Computed values

compound  symmetry  system  functional  remark  result
Cr₃V₂  I4/mmm  -1% biaxial strain in the (110) plane  r2SCAN  -  D(E) averaged from about 0.2 eV below to about 0.2 eV above EF 0.630 states/eV per atom; E_strain 2.467 meV/atom; mean in-plane normal stress in the tension-positive convention -3.343 GPa
Ge2MnSe4  R-3m  at 3 GPa  rVV10  -  min. optical phonon freq. at Γ (imag. as negative) 41.43 cm⁻¹
Pt₃NiTi₄Ge₄  P4̄3m  -  PBEsol  -  V/N 16.6 Å3/atom
Ru₂SrGeAs  I4mm  +2% biaxial strain in the (001) plane  PBEsol  -  D(E) averaged from about 0.2 eV below to about 0.2 eV above EF 0.478 states/eV per atom; E_strain 10.69 meV/atom; mean in-plane normal stress in the tension-positive convention 4.586 GPa
Al₃BN₂P₂  P4̄m2  +2.4% biaxial strain in the (001) plane, other dimensions held  PBEsol  -  E_strain 15.23 meV/atom; mean in-plane normal stress in the tension-positive convention 7.546 GPa
Zn₂CaPI₃  Pm  -  evGW0@r2SCAN  -  theoretical minimum direct energy gap 4.158 eV
ordered Mg₀.₂₅Cd₀.₇₅At₂  I4̄2m  -  LDA  -  E_f -0.66 eV per atom
lanthanum lutetium oxide (LaLuO₃)  Pnma  -1% biaxial strain in the (001) plane  r2SCAN  -  E_strain 2.352 meV/atom; mean in-plane normal stress in the tension-positive convention -2.613 GPa
AlFe₂Zr₂  Immm  -  r2SCAN  -  min. optical phonon freq. at Γ (imag. as negative) 134.3 cm⁻¹
MgCaTe₂  R3̄m  -  HSE06  -  electron effective mass m* 0.30 mₑ
In₃VZr₂  R3̄m  -  PBEsol  -  bulk modulus 112 GPa
MnNi3Ga2  P-3m1  +1.5% biaxial strain in the (0001) plane  HSE06  doubtful  E_strain 5.399 meV/atom; mean in-plane normal stress in the tension-positive convention 4.729 GPa
NaPSe2  R-3m  -  PBEsol  -  E_f -0.41 eV per atom
Be6S5O  P31m  +0.8% biaxial strain in the (0001) plane  r2SCAN  -  unit cell dimension a 5.789 Å; cell length c 5.424 Å; crystallographic density Dx 2.430 g cm⁻³; mean distance to the closest neighbouring atom 1.928 Å; shortest center-to-vertex distance in the Be coordination polyhedron 1.718 Å; maximum distance from Be to its first-shell neighbors 2.077 Å
Hg₃SeTe₂  P3m1  -  LDA+U  -  theoretical bandgap energy 0.00 eV
Si2STe2Se  Cm  -  r2SCAN+D3(BJ)  -  hole effective mass (harmonic mean over directions) 1.183 mₑ; highest Gamma-point phonon wavenumber of the calculated cell 533.8 cm⁻¹; excess enthalpy over a mechanical mixture of Cm Si₂SSe₃ and Cm Si₂STe₃ 6.368 meV/atom